formula & symmetry & system & functional & remark & result \\
\hline
hydrolytic silicon–silicon bond rupture facilitated by ethane-1,2-diamine in a Si(SiH$_3$)(OH)$_2$-SiH$_3$ cluster representing silicon in aqueous medium & - & associative attack at 1 molar etchant, with 3 more water molecules included explicitly & ωB97M-V/C-PCM//B3LYP-D4 & this method missed its lab check; the change with temperature is unreliable & base-10 logarithm of the per-bond Eyring rate in s⁻¹ at 80 °C and an etchant concentration of 1 mol L⁻¹ 3.3 \\
rhenium cobalt boride (ReCoB) & Pnma & structure optimized with r2SCAN, axes chosen so that c > a > b & PBEsol + Boltzmann transport with a constant mean free path & the same calculation in r2SCAN missed its lab check; so anisotropic that a polycrystal's value can lie far from the mean & single-band carrier concentration at 295 K from the absolute value of the mean R$_H$ 2.94 ×10²² cm⁻³; Hall mobility μ$_H$ at 295 K per nanometer of mean free path 1.59 cm²/(V s) \\
α-alumina & R-3c & antimony substitutional on aluminum ($\mathrm{Sb_{Al}}$), total magnetic moment 0 μB for q = +2 and 1 μB for q = +1 & hybrid DFT (HSE06) & one charge is never the lowest (negative U); such values missed their lab check & reorganisation energy λ for q = +2, starting at the q = +1 equilibrium geometry 1.85 eV; Huang–Rhys factor S for relaxation in charge state +2 from the geometry of charge state +1 32; effective harmonic phonon energy of the q = +2 potential energy curve in the +2/+1 configuration coordinate diagram 51 meV; reorganisation energy λ for q = +1, starting at the q = +2 equilibrium geometry 1.97 eV; Huang–Rhys factor S for relaxation in charge state +1 from the geometry of charge state +2 35; effective harmonic phonon energy of the q = +1 potential energy curve in the +2/+1 configuration coordinate diagram 50 meV \\
Y substituting for Hf paired with an O vacancy at the 180° domain wall on (010) in polar orthorhombic (Pca2₁) HfO$_2$ & - & Pbca-like wall with tetragonal mode reversed and polar layers in registry, q = +1, defect pair at (0, 0, 0) and (-0.25, -0.25, 0.25) in the nonpolar parent cell, 3-fold coordinated O site, one pair per 53 Å² of wall, wall motion with O passing through the cation plane & r2SCAN+rVV10 & not checked against measurements & domain-wall propagation barrier in the absence of the defect, at equal wall area 0.826 eV \\
amorphous Si$_3$N$_4$ with surface densities of 4.3 NH$_2$ and 4.3 NH per nm² & - & reaction N-H* + Ti(NMe2)4 → N-Ti(NMe2)3* + HNMe2 (Ti(NMe2)4 = tetrakis(dimethylamido)titanium), lateral cell area: 1.16 nm² & ωB97M-V//r2SCAN+rVV10 & r2SCAN+rVV10 missed its lab check on barriers; its edge-sharing tetrahedra may be unusually reactive; one patch of a glass that a learned potential made; the slab has a lower form & surface reaction barrier starting from the adsorbed state 0.66 eV; E$_{TS}$ relative to the separated reactants -0.34 eV \\
the reaction CH2CHCH(CH2)O* → CH2CH(O)CHCH* + H* on Ir(111) & - & - & rev-vdW-DF2 & not checked against measurements & reaction energy with each species adsorbed separately 0.08 eV \\
surface reaction O$_2$* → 2 O* over the Si-terminated (10-12) plane of NbSi$_2$ & - & - & r2SCAN+rVV10//rev-vdW-DF2 & not checked against measurements; the surface itself rearranges & reaction energy with each species adsorbed separately -5.27 eV \\
4H-silicon carbide & - & phosphorus–hydrogen defect pair ($\mathrm{P_{C}}$–$\mathrm{H_{i}}$), most stable geometry for each charge state & DD-r2SCAN & the pair may not be bound; not checked against measurements & relaxation volume ΔV$_{rel}$ of the +2 charge state, Fermi energy at the valence band edge 15.3 Å^3; ΔV$_{rel}$ (q = +2, E$_F$ = E$_C$) 16.2 Å^3; rate of change of the formation energy with equibiaxial tensile strain in (001), charge +2, Fermi level at the top of the valence band -426 meV/%; strain derivative of the defect formation energy for uniaxial stress along [100] (tensile strain positive), charge state +2, E$_F$ at the VBM, minimum over defect orientations -178 meV/%; strain coefficient of the formation energy (tension positive) for uniaxial loading along [100] with free lateral relaxation, most positive over orientations, charge +2, Fermi level at E$_V$ -163 meV/% \\
gas-phase reaction SnMe3(OMe) → SnMe3 + OMe & - & - & CCSD(T)//PBE0-D3(BJ) & not checked against measurements & bond strength as the dissociation enthalpy at T = 298 K 349.4 kJ/mol \\
a-InGaZnO$_4$ containing one V_O (cooling rate = 270 K/ps) & - & 168-atom cell, configuration 6 & HSE06 + transition-state theory with r2SCAN prefactors & a learned potential made the glass; not checked against measurements & activation energy E$_a$ for diffusion of the defect with charge +2 between 100 and 400 °C 1.32 eV; common logarithm of the pre-exponential diffusion constant D₀ in cm² s⁻¹, charge state +2, 100 to 400 °C -1.0 \\
pristine Cu(111) & - & reaction RuCp2 → C10H9Ru* + H* (by C-H scission; RuCp2 = bis(cyclopentadienyl)ruthenium) at a full inhibitor layer of ethanol (bound by EtOH → C2H5O* + ½ H2; 4.7 per nm²), less one molecule per cell,, 1.48 nm² slab cell, gas phase at 10 Pa & transition-state theory on rev-vdW-DF2//r2SCAN+rVV10 & not checked against measurements; an unconfirmed saddle; the inhibitors move aside, over an unknown barrier; with estimated vibrations & activation energy for reaction out of the adsorbed state from the Arrhenius equation at 250 °C 1.58 eV; decadic logarithm of the rate coefficient in s⁻¹ for reaction out of the adsorbed state at 250 °C -2.5; lg(k$_{rev}$/s⁻¹), T = 250 °C 4.0; decadic logarithm of the reaction probability per incident molecule at 250 °C -15.2 \\
gas-phase ion-pair formation e⁻ + SiCl2(OiPr) → SiCl2⁻ + OiPr⁺ (rearranged) + e⁻ & - & - & ωB97M-V//ωB97X-D3(BJ) & not checked against measurements & thermodynamic threshold energy at 0 K 7.43 eV \\
individual Mo atom on a substrate-free, vacancy-free h-BN single layer & - & - & HSE06+rVV10 on r2SCAN+rVV10 geometries & the same calculation in r2SCAN+rVV10 missed its lab check & adsorption energy at the most stable site, relative to the isolated atom (positive = bound) 0.23 eV; relative energy of the permeation transition state (reference: isolated atom) 5.88 eV \\
Ge (germanium) & Fd-3m & (111) CTB, normal strain of +3% across the plane (positive = tensile), σ$_⊥$ held at the resulting value and its work included, one per 34 Å in a periodic cell & HSE06 on r2SCAN geometries & not checked against measurements & calculated band gap of the unfaulted crystal 0.330 eV \\
the gas-phase reaction Sb(SiMe3)3 + HF → Sb(SiMe3)2F + SiHMe3 & - & - & CCSD(T)//PBE0-D3(BJ) & not checked against measurements & ΔH(298 K) of reaction 37.0 kJ/mol \\
gaseous SeBr3⁻ & - & singlet, anion of: selenium tribromide & ωB97X-D3(BJ) & - & minimum Se–Br distance between central atom and ligand 2.314 angstrom; longest Se(center)–Br(ligand) distance 2.575 angstrom; minimum bond angle θ(Br–Se–Br) 93 °; widest Br–Se–Br angle 174 ° \\
Σ13 (320)[001] symmetric tilt grain boundary in rutile SnO2 & - & - & DFT (PBEsol) & not checked against measurements; may depend on the cell's size & GBE (grain boundary energy) 1.547 J/m^2 \\
amorphous In-Ga-Zn oxide (In:Ga:Zn = 5:1:6) & - & In atom (bonded to 6 O at 2.12 to 2.52 Å), defect-free, quenched sample 1 & LAK on r2SCAN geometries & such values missed their lab check, which had only other elements; a learned potential made the glass & ¹¹⁵In NQCC (C_Q) -203 MHz \\
bare Ru(0001) & - & reaction RuO4 → RuO3* + O* at a full inhibitor layer of aniline (bound by aniline → C6H6N* + ½ H2; 1.9 per nm²), less one molecule per cell,, 1.57 nm² cell, gas at 10 Pa & transition-state theory on optB88-vdW//r2SCAN+rVV10 & not checked against measurements; an unconfirmed saddle; its electronic state is in doubt; with estimated vibrations & common logarithm of the net per-site reaction rate in s⁻¹ at 150 °C, competition from other reactions ignored 4.3; common logarithm of the net per-site reaction rate in s⁻¹ at 250 °C, competition from other reactions ignored 4.3; common logarithm of the net per-site reaction rate in s⁻¹ at 350 °C, competition from other reactions ignored 4.2 \\
wurtzite gallium nitride & - & zinc–hydrogen defect pair ($\mathrm{Zn_{Ga}}$–$\mathrm{H_{i}}$), charge 0, C3v symmetry, local vibrational mode: the 2nd highest of 3, 2-fold degenerate & DFT (r2SCAN) & may lie within the host's longitudinal optical band & mode kinetic energy fraction on the defect H 0.34; squared amplitude of the normalised mass-weighted eigenvector on one N atom at a distance of 1.01 Å from the defect H 0.29 \\
TiO$_2$ with an amorphous structure & - & one H2O molecule, lowest-energy solute site in one amorphous cell, centred 2.31 Å from the nearest atom of the solute-free host, minimum solute–host separation r(H–O) = 1.58 Å & r2SCAN+rVV10 & not checked against measurements; a learned potential made the glass; for the intact gas, which may also react with the glass & E$_{sol}$ (vs. free gas, < 0 if bound) -0.82 eV; ZPE correction to the solution energy 0.12 eV \\
Si DB with Si_2O backbonding near the interface of ZrO$_2$/SiO$_2$/Si(001) & - & top interface SiO$_2$/Si(001), no. 1, 0.6 Å on the Si side & TASK & one site in one model; one charge is only metastable; the same calculation in HSE06 failed its lab check & thermodynamic transition level ε(0/-1) relative to the Si valence band maximum 1.27 eV \\
loss of F⁻ from gaseous SbF$_5$⁻ to give SbF$_4$ & - & - & ωB97M-V//ωB97X-D3(BJ) & not checked against measurements; unsure, as CCSD(T) disagrees & energy of dissociation at 0 K 4.06 eV \\
the gas-phase dissociation TaFCl⁻ → TaCl + F⁻ & - & - & ωB97M-V//ωB97X-D3(BJ) & not checked against measurements; includes a large, rough spin-orbit shift; a ground state's spin is unsure & energy of dissociation at 0 K 4.72 eV \\
ZnO (P63mc) with Mo on 6.25% of the Zn sites (2.6×10²¹ cm⁻³) & - & periodic array of neutral dopants, at the undoped r2SCAN lattice, no spin-orbit coupling & DFT (r2SCAN) & not checked against measurements & total magnetic moment per dopant 2.93 Bohr magnetons; on-site magnetic moment of molybdenum 2.31 Bohr magnetons; magnetic moment on the neighbours of Mo 0.18 Bohr magnetons \\
the gas-phase dissociative electron attachment e⁻ + Ni(OMe) → Ni⁻ + OCH3 & - & - & CCSD(T)//ωB97X-D3(BJ) & not checked against measurements; spin-contaminated & thermodynamic threshold energy at 0 K 1.70 eV \\
diamond cubic silicon & - & carbon–nitrogen defect pair ($\mathrm{C_{Si}}$–$\mathrm{N_{Si}}$), charge -1, atom: Si with 1 N at 1.83 Å and 3 Si at 2.36 to 2.42 Å, 1.8 Å from the defect & HSE06 ΔSCF on r2SCAN geometries & such values missed their lab check; one k-point can split like atoms by about 0.3 eV; the frozen core may make Si's shifts 10 to 20% too large & Si 2p core-level shift relative to the perfect crystal 0.68 eV \\
free pair of neutral sodium and lanthanum atoms & - & lowest-energy electronic solution found, head-on encounter, energy as E$_{CM}$ & scalar-relativistic Hartree-Fock & not checked against measurements & distance of closest approach at 1000 eV 0.526 angstrom; distance of closest approach at 3000 eV 0.3526 angstrom \\
low-cristobalite SiO$_2$ (101) facet terminated by single silanols at 4.9/nm² & - & N atom (in C6H20HfLaN3O2; bonded to 2 C and Hf; one of 2 alike) of the adsorbed product of the step La-O-H* + Hf(NMe2)4 → La-O-Hf(NMe2)3* + HNMe2 (earlier: LaCp3 binds at O-H and loses Cp as CpH, then H2O replaces the grafted group's Cp with OH, releasing CpH (twice)), surface concentration Γ = 0.61 nm⁻² & HSE06 ΔSCF on r2SCAN+rVV10 geometries & its lab check passed, but had no case like this; the product may have lower forms; less sure, as electrons probably drifted into a level that the hole pulls down & binding energy E$_b$ of the nitrogen 1s level with respect to the vacuum level of the surface without adsorbates (calibrated to one measured line) 403.25 eV \\
SiBr3I adsorbed on Si-terminated ZrSi2(021) (axes c < a < b) & - & - & detailed balance with unit sticking on r2SCAN+rVV10//rev-vdW-DF2 & the same calculation in rev-vdW-DF2 missed its lab check on binding energies & log10(k$_{des}$/s⁻¹) at 200 °C 10.4; log10(k$_{des}$/s⁻¹) at 300 °C 11.5; log10(k$_{des}$/s⁻¹) at 400 °C 12.2 \\
a free-standing (001) film of 6 cation layers cut from polar orthorhombic (Pca21) HfO2 & - & polar axis c, 1×2 cell, with 2 × (OH⁻ added on the positive face and H⁺ added on the negative face), doped with 1 La for Hf and 1 F for O per 52 Å² cell, dopants in the middle layers & r2SCAN on r2SCAN+rVV10 geometries & not checked against measurements; sensitive to the arrangement of H; its sign can depend on which middle layer the dopants took & change in E$_{vac}$(positive polar face) − E$_{vac}$(negative polar face) due to doping -1.12 eV \\
free-standing (100) slab of antipolar orthorhombic (Pbca) HfO$_2$ with 6 cation layers & - & clean surfaces, biaxial strain ε = +3%, indices of the 10.0 × 5.2 × 5.0 Å bulk cell & r2SCAN+rVV10 & not checked against measurements; it may have no barrier to the lower form; only metastable & separation of cation layers 1 and 2 (layer 1 outermost, mean of the two faces) 2.162 angstrom; separation of cation layers 2 and 3 (layer 1 outermost, mean of the two faces) 2.649 angstrom; separation of cation layers 3 and 4 (layer 1 outermost, mean of the two faces) 2.210 angstrom \\